First-principles data

With PBEsol+DMFT, we obtain for Sr2PtNiO6 in R-3, #148 a highest long-lived on-site d-electron moment in the paramagnetic (PM) phase of 0.253 μ_B and a max. instantaneous d moment of 1.287 μ_B.

With HSE06+D3(BJ), we obtain for the point defect I_S (site 1 of 6) in WVS3Se in P3m1, #156 (1/18 substitution) (remark: doubtful: the cell isn't fully relaxed) a substitution energy E_sub of 1.9 eV.

With r2SCAN+rVV10, we obtain for TaMnPt2 in P4/mmm, #123 (remark: doubtful: the average over energy may be far from the value at the Fermi level itself, and can even change the other way) an average DOS within approximately ±0.4 eV of the Fermi level of 0.375 states/eV per atom and a near-EF spin polarization of -40.60 %.

With N12, we obtain for the point defect Sb_W in wolframite NiWO4 (12.5% Sb doping) (remark: not the ground state) a total spin moment per cell of 15 μ_B and a maximum site-projected spin moment of 1.480 μ_B.

With HSEsol, we obtain for a (110) slab of Sc2TiZn3 in P4/mmm, #123 (6.9-Å-thick slab) (remark: doubtful: it includes the strain energy of another functional's geometry) a surface energy γ of 1.7 J/m².

With MACE-MPA-0+D3(BJ) (machine-learned potential), we obtain for the (001) surface of ZrS2 in Fd-3m (5.1 Å film) a surface energy γ of 0.7 J/m².

With LDA, we obtain for the neutral point defect P_i in TaNb2P3 in Cm, #8 (48-atom cell, chemical potentials of the pure elements) (remark: doubtful: it includes the strain energy of another functional's geometry) a formation enthalpy of 2.4 eV.

Calculations on the point defect Hg_Cd in ordered Mg0.75Cd0.25O in Pmn21, #31 (1/4 substitution) with r2SCAN+D3(BJ)-ATM (remark: doubtful: it includes the strain energy of another functional's geometry) yield a substitution energy E_sub of 1.9 eV.